DFT results

Within DFT-r2SCAN, Li2NiMn2AlO8 (space group C2/m) is found to have a bulk modulus B_0 of 152 GPa.
Within r2SCAN+rVV10, TlPb2BiSe4 (thallium lead bismuth selenide) (space group #123) is found to have a bulk modulus B_0 of 55 GPa.
Within DFT-r2SCAN, intermetallic Mn2CoRh (space group #71) is found to have a bulk modulus B_0 of 139 GPa.
SrFe5OsO11 (strontium iron osmium oxide) (space group #62) was studied in r2SCAN+U, where its bulk modulus B_0 equals 179 GPa.
Sc2SeS2 (space group C2/m) was studied in DFT-r2SCAN, where its bulk modulus B_0 equals 59 GPa.
Within DFT-r2SCAN, ordered TiGe0.5Si0.5 (space group #26) is found to have a bulk modulus B_0 of 146 GPa.
Ag2SiO3 (space group Cmc21) was studied in r2SCAN+rVV10, where its bulk modulus B_0 equals 94 GPa.
intermetallic Ti2MoFe6 (space group #194) was studied in DFT-r2SCAN, where its bulk modulus B_0 equals 162 GPa.